1. substitutional V on the Ni site in amorphous Ni50Ta50, site-averaged: DFT-r2SCAN (remark: this method missed its lab check; a learned potential made the glass; only 1 site gave a value; sites were chosen for an easy hop of the host's atom) activation energy of the vacancy hop relative to that of Ni itself (difference in barriers minus vacancy binding) 0.12 eV
2. substitutional Sn on the Ni site in amorphous Ni50Ta50, site-averaged: DFT-r2SCAN (remark: this method missed its lab check; a learned potential made the glass; only 1 site gave a value; sites were chosen for an easy hop of the host's atom) activation energy of the vacancy hop relative to that of Ni itself (difference in barriers minus vacancy binding) 0.49 eV